formula	space group	case	method	remark	result
hydroxylated α-Al2O3(0001) slab carrying 15.3 bridging OH groups per square nanometer of surface	-	N atom (in a molecule with no bond to the surface; bonded to N and C) of intact adsorbed benzotriazole, adsorbed at a surface density of 0.73 × 10¹⁴ per cm²	r2SCAN ΔSCF on r2SCAN+rVV10 geometries	its lab check passed, but had no case like this	N 1s BE (vs. E_vac of the adsorbate-free surface, one-point calibration to experiment) 404.00 eV
freestanding HfO2 membrane with (001) faces and 4 cation layers, derived from the tetragonal P42/nmc polymorph	-	hkl in the 3.6 × 3.6 × 5.2 Å cell setting, O → 2 F substitution at a coverage of 2 per 25 Å² on each surface	HSE06 on r2SCAN+rVV10 geometries	not checked against measurements; the film left that phase as it relaxed, and what it became depends on the search	surface excess energy per unit area, averaged over the top and bottom surfaces and referenced to the crystal and free HF and H2O at 0 K -1.437 J m⁻²; energy with respect to the bulk monoclinic (P21/c) phase and isolated HF and H2O molecules at 0 K -415.4 meV per cation
initially clean NiSi(010) (Pnma setting, b the shortest axis) after adsorption of 10.6 N/nm²	-	1.13 nm² surface cell	r2SCAN+rVV10	a rebuilt layer, which a real surface needn't reach; the starting surface has a lower form	average Bader charge before modification on lifted surface Si bonded to 2 added N 0.79 e; mean q_Bader(Si) after modification, lifted surface Si bonded to 2 added N atoms 1.92 e; avg. Si–Ni backbond length, pre-modification (only bonds left intact, raised surface Si with 2 added N attached) 2.238 Å; avg. Si–Ni backbond length, post-modification (intact bonds only, raised surface Si with 2 added N attached) 2.360 Å
monoclinic ZrO2	P21/c	Au on Zr's site, charge -2, spin 1/2, about C1 symmetry, nucleus: O with 3 Zr at 2.15 to 2.22 Å and 1 Au at 2.22 Å, 2.22 Å from the atom with the most spin	DFT-HSE06	-	¹⁷O HFC principal value Aii (lowest in magnitude) -50.3 MHz; ¹⁷O HFC principal value Aii (second largest in magnitude) -50.5 MHz; ¹⁷O principal hyperfine coupling constant (largest in magnitude) -113 MHz; core-polarisation term of the isotropic ¹⁷O HFCC 17.1 MHz